Calculated properties

r2SCAN run on Zr₂N₂Te (No. 71) finished: stiffness matrix element C44 = 14.9 GPa, stiffness matrix element C55 = 59.6 GPa, stiffness matrix element C66 = 106 GPa